{"compound": "orthorhombic H5Rb7S", "space_group": "#63", "method": "r2SCAN+rVV10", "electron effective mass [electron masses]": 1.80}
{"compound": "letovicite (H13N3O8S2)", "method": "r2SCAN+rVV10", "electron effective mass [electron masses]": 0.52}
{"compound": "triclinic C24H28Ni2", "space_group": "#2", "method": "r2SCAN+rVV10", "electron effective mass [electron masses]": 2.40}
{"compound": "orthorhombic Cs2MnTe4Ti", "space_group": "#70", "method": "r2SCAN+rVV10", "electron effective mass [electron masses]": 2.30}
{"compound": "Zn2Mo3O8", "space_group": "P63mc", "method": "r2SCAN+U", "electron effective mass [electron masses]": 8.70}
{"compound": "monoclinic Br8Li2Sn3", "space_group": "#12", "method": "r2SCAN+rVV10", "electron effective mass [electron masses]": 0.57}
{"compound": "IrSeBr", "space_group": "P3m1", "method": "r2SCAN+rVV10", "electron effective mass [electron masses]": 0.93}
{"compound": "orthorhombic Ba2Cu2O5", "space_group": "#33", "method": "DFT (r2SCAN)", "electron effective mass [electron masses]": 7.00}
{"compound": "HoYO2Te", "space_group": "P21/m", "method": "DFT (r2SCAN)", "electron effective mass [electron masses]": 0.67}
{"compound": "monoclinic Cl8Hg2Os", "space_group": "#12", "method": "r2SCAN+rVV10", "electron effective mass [electron masses]": 47.00}
{"compound": "HfNI", "space_group": "Pmmn", "method": "r2SCAN+rVV10", "electron effective mass [electron masses]": 0.45}
{"compound": "orthorhombic Cu2GeSSe2", "space_group": "#36", "method": "DFT (r2SCAN)", "electron effective mass [electron masses]": 0.10}